| Compound | Space group | Case | Theory | Remark | Result |
|---|---|---|---|---|---|
| stannite Cu2HgSnSe4(001) surface | I-42m | - | DFT-r2SCAN | on (001), O next to Cu, H to Se | DFT-r2SCAN reaction barrier for H2O dissociation from the adsorbed molecular precursor 1.85 eV; energy barrier for dissociating gaseous H2O on the surface (r²SCAN) 1.48 eV; E_ads(dissociated H2O, adjacent fragments, r2SCAN) 1.37 eV; r2SCAN transition-state energy for H2O dissociation 1.485 eV |
| ordered Hf0.5Zr0.5Ru(110) surface | Fm-3m | - | DFT-r2SCAN | on (110), O next to Zr, H to Ru and Zr | DFT-r2SCAN reaction barrier for H2O dissociation from the adsorbed molecular precursor 0.32 eV; r2SCAN transition-state energy for H2O dissociation -0.604 eV |
| CaNiIn2(010) surface | Cmcm | - | DFT-r2SCAN | on (010), O next to Ca, H to Ca and In | DFT-r2SCAN reaction barrier for H2O dissociation from the adsorbed molecular precursor 0.47 eV; E_ads(dissociated H2O, adjacent fragments, r2SCAN) -1.42 eV; r2SCAN transition-state energy for H2O dissociation -0.374 eV |
| tetratin triphosphide(0001) surface | R-3m | - | DFT-r2SCAN | on (0001), O next to Sn, H to P | DFT-r2SCAN reaction barrier for H2O dissociation from the adsorbed molecular precursor 1.13 eV; energy barrier for dissociating gaseous H2O on the surface (r²SCAN) 1.02 eV; E_ads(dissociated H2O, adjacent fragments, r2SCAN) 0.67 eV; r2SCAN transition-state energy for H2O dissociation 1.017 eV |
| MgZr3 | Pm-3m | (100) surface | DFT-r2SCAN | on the Zr side of (100), next to Zr | DFT-r2SCAN reaction barrier for H2O dissociation from the adsorbed molecular precursor 0.13 eV; E_ads(dissociated H2O, adjacent fragments, r2SCAN) -3.08 eV; r2SCAN transition-state energy for H2O dissociation -0.721 eV |
| Ti6SiC4(130) surface | Cmcm | - | DFT-r2SCAN | on (130), O next to Ti, H to C and Ti | DFT-r2SCAN reaction barrier for H2O dissociation from the adsorbed molecular precursor 0.18 eV; r2SCAN transition-state energy for H2O dissociation -0.741 eV |
| alpha-Ta2C | P-3m1 | (0001) surface | DFT-r2SCAN | on (0001), next to Ta | DFT-r2SCAN reaction barrier for H2O dissociation from the adsorbed molecular precursor 0.32 eV; r2SCAN transition-state energy for H2O dissociation -0.454 eV; E_ads(dissociated H2O, adjacent fragments, r2SCAN) -2.99 eV |
| DyRhGa5 | P4/mmm | (112) surface | DFT-r2SCAN | on (112), O next to Dy, H to Dy and Ga | DFT-r2SCAN reaction barrier for H2O dissociation from the adsorbed molecular precursor 0.78 eV; r2SCAN transition-state energy for H2O dissociation -0.095 eV |
| yuanjiangite (AuSn) | - | (10-10) facet | DFT-r2SCAN | on (10−10), O next to Sn, H to Au | DFT-r2SCAN reaction barrier for H2O dissociation from the adsorbed molecular precursor 1.09 eV; energy barrier for dissociating gaseous H2O on the surface (r²SCAN) 0.84 eV; E_ads(dissociated H2O, adjacent fragments, r2SCAN) 0.29 eV; r2SCAN transition-state energy for H2O dissociation 0.843 eV |
| TaWB(010) surface | Cm | - | DFT-r2SCAN | on (010), O nearest to Ta, H to W | DFT-r2SCAN reaction barrier for H2O dissociation from the adsorbed molecular precursor 0.04 eV; r2SCAN transition-state energy for H2O dissociation -0.806 eV |
| VW2B4(112) surface | Immm | - | DFT-r2SCAN | on (112), O next to W, H to B and W | DFT-r2SCAN reaction barrier for H2O dissociation from the adsorbed molecular precursor 0.82 eV; r2SCAN transition-state energy for H2O dissociation -0.04 eV; E_ads(dissociated H2O, adjacent fragments, r2SCAN) -0.97 eV |
| Nb3C(010) surface | Pmmn | - | DFT-r2SCAN | on (010), nearest to Nb | DFT-r2SCAN reaction barrier for H2O dissociation from the adsorbed molecular precursor 0.17 eV; r2SCAN transition-state energy for H2O dissociation -0.984 eV |
| Th3IrTe2(10-1) surface | C2/m | - | DFT-r2SCAN | on (10−1), O next to Th, H to Ir and Th | DFT-r2SCAN reaction barrier for H2O dissociation from the adsorbed molecular precursor 0.09 eV; E_ads(dissociated H2O, adjacent fragments, r2SCAN) -2.82 eV; r2SCAN transition-state energy for H2O dissociation -0.941 eV |
| TiTaSi | Fmmm | (111) surface | DFT-r2SCAN | on (111), O next to Ti, H to Ta and Ti | DFT-r2SCAN reaction barrier for H2O dissociation from the adsorbed molecular precursor 0.27 eV; r2SCAN transition-state energy for H2O dissociation -0.854 eV; E_ads(dissociated H2O, adjacent fragments, r2SCAN) -2.48 eV |
| TiGe(210) surface | Pnma | - | DFT-r2SCAN | on (210), nearest to Ge and Ti | DFT-r2SCAN reaction barrier for H2O dissociation from the adsorbed molecular precursor 0.77 eV; E_ads(dissociated H2O, adjacent fragments, r2SCAN) -0.42 eV; r2SCAN transition-state energy for H2O dissociation -0.053 eV |
| Na3SnSb3(201) surface | Cm | - | DFT-r2SCAN | on the NaSn side of (201), O next to Na, H to Na and Sb | DFT-r2SCAN reaction barrier for H2O dissociation from the adsorbed molecular precursor 0.63 eV; energy barrier for dissociating gaseous H2O on the surface (r²SCAN) 0.06 eV; r2SCAN transition-state energy for H2O dissociation 0.058 eV |
| MnFe2Sn3(001) surface | Cmmm | - | DFT-r2SCAN | on the MnFe2Sn side of (001), O next to Mn, H to Fe and Mn | DFT-r2SCAN reaction barrier for H2O dissociation from the adsorbed molecular precursor 0.59 eV; energy barrier for dissociating gaseous H2O on the surface (r²SCAN) 0.25 eV; r2SCAN transition-state energy for H2O dissociation 0.248 eV |
| CaScSb | I4/mmm | (001) surface | DFT-r2SCAN | on (001), O next to Ca, H to Sb | DFT-r2SCAN reaction barrier for H2O dissociation from the adsorbed molecular precursor 0.90 eV; energy barrier for dissociating gaseous H2O on the surface (r²SCAN) 0.14 eV; r2SCAN transition-state energy for H2O dissociation 0.14 eV |
| MnZn | Fd-3m | (110) surface | DFT-r2SCAN | on (110), O nearest to Mn, H to Zn | DFT-r2SCAN reaction barrier for H2O dissociation from the adsorbed molecular precursor 0.63 eV; energy barrier for dissociating gaseous H2O on the surface (r²SCAN) 0.17 eV; r2SCAN transition-state energy for H2O dissociation 0.174 eV |
| D023 Pd3Tl(114) surface | - | - | DFT-r2SCAN | on (114), next to Pd | DFT-r2SCAN reaction barrier for H2O dissociation from the adsorbed molecular precursor 1.20 eV; energy barrier for dissociating gaseous H2O on the surface (r²SCAN) 0.81 eV; E_ads(dissociated H2O, adjacent fragments, r2SCAN) 0.30 eV; r2SCAN transition-state energy for H2O dissociation 0.814 eV |
| Nb6Co16Ge7(110) surface | Fm-3m | - | DFT-r2SCAN | on the Co side of (110), O next to Nb, H to Co and Nb | DFT-r2SCAN reaction barrier for H2O dissociation from the adsorbed molecular precursor 0.29 eV; E_ads(dissociated H2O, adjacent fragments, r2SCAN) -1.51 eV; r2SCAN transition-state energy for H2O dissociation -0.634 eV |
| Pd13Te2(010) surface | P-1 | - | DFT-r2SCAN | on (010), next to Pd | DFT-r2SCAN reaction barrier for H2O dissociation from the adsorbed molecular precursor 1.15 eV; energy barrier for dissociating gaseous H2O on the surface (r²SCAN) 0.66 eV; E_ads(dissociated H2O, adjacent fragments, r2SCAN) -0.18 eV; r2SCAN transition-state energy for H2O dissociation 0.66 eV |
| ruthenium diboride(110) surface | Pmmn | - | DFT-r2SCAN | on (110), O next to B, H to Ru | DFT-r2SCAN reaction barrier for H2O dissociation from the adsorbed molecular precursor 0.36 eV; E_ads(dissociated H2O, adjacent fragments, r2SCAN) -1.30 eV; r2SCAN transition-state energy for H2O dissociation -0.19 eV |
| Ti3Rh5(041) surface | Pbam | - | DFT-r2SCAN | on (041), O next to Ti, H to Rh and Ti | DFT-r2SCAN reaction barrier for H2O dissociation from the adsorbed molecular precursor 0.27 eV; r2SCAN transition-state energy for H2O dissociation -0.739 eV; E_ads(dissociated H2O, adjacent fragments, r2SCAN) -2.05 eV |
| D019 Mn3Ga | P63/mmc | (10-10) surface | DFT-r2SCAN | on (10−10), next to Mn | DFT-r2SCAN reaction barrier for H2O dissociation from the adsorbed molecular precursor 0.86 eV; energy barrier for dissociating gaseous H2O on the surface (r²SCAN) 0.26 eV; E_ads(dissociated H2O, adjacent fragments, r2SCAN) -0.73 eV; r2SCAN transition-state energy for H2O dissociation 0.259 eV |
| Co3Sn4(20-1) surface | C2/m | - | DFT-r2SCAN | on the first side of (20−1), nearest to Co | DFT-r2SCAN reaction barrier for H2O dissociation from the adsorbed molecular precursor 0.85 eV; energy barrier for dissociating gaseous H2O on the surface (r²SCAN) 0.34 eV; E_ads(dissociated H2O, adjacent fragments, r2SCAN) -0.66 eV; r2SCAN transition-state energy for H2O dissociation 0.336 eV |
| Hf2TiN2 | C2/m | (010) surface | DFT-r2SCAN | on (010), next to Hf | DFT-r2SCAN reaction barrier for H2O dissociation from the adsorbed molecular precursor 0.22 eV; r2SCAN transition-state energy for H2O dissociation -0.655 eV |
| La3Mg3Ru2(001) surface | P4/mmm | - | DFT-r2SCAN | on the La side of (001), O next to La, H to La and Ru | DFT-r2SCAN reaction barrier for H2O dissociation from the adsorbed molecular precursor 0.34 eV; r2SCAN transition-state energy for H2O dissociation -0.399 eV; E_ads(dissociated H2O, adjacent fragments, r2SCAN) -2.38 eV |
| Y2Cu2Pb | Cmmm | (041) surface | DFT-r2SCAN | on (041), O next to Y, H to Cu and Y | DFT-r2SCAN reaction barrier for H2O dissociation from the adsorbed molecular precursor 0.44 eV; E_ads(dissociated H2O, adjacent fragments, r2SCAN) -1.84 eV; r2SCAN transition-state energy for H2O dissociation -0.542 eV |
| Ta3Al2N(221) surface | P4_132 | - | DFT-r2SCAN | on the TaAlN side of (221), next to Ta | DFT-r2SCAN reaction barrier for H2O dissociation from the adsorbed molecular precursor 0.36 eV; E_ads(dissociated H2O, adjacent fragments, r2SCAN) -2.85 eV; r2SCAN transition-state energy for H2O dissociation -0.948 eV |
| TiFeB3(010) surface | Cmcm | - | DFT-r2SCAN | on (010), O next to Fe, H to B and Fe | DFT-r2SCAN reaction barrier for H2O dissociation from the adsorbed molecular precursor 0.84 eV; energy barrier for dissociating gaseous H2O on the surface (r²SCAN) 0.19 eV; E_ads(dissociated H2O, adjacent fragments, r2SCAN) -0.44 eV; r2SCAN transition-state energy for H2O dissociation 0.192 eV |
| ScHf2Sb(010) surface | Cmcm | - | DFT-r2SCAN | on (010), O next to Sc, H to Sb and Sc | DFT-r2SCAN reaction barrier for H2O dissociation from the adsorbed molecular precursor 0.87 eV; r2SCAN transition-state energy for H2O dissociation -0.039 eV |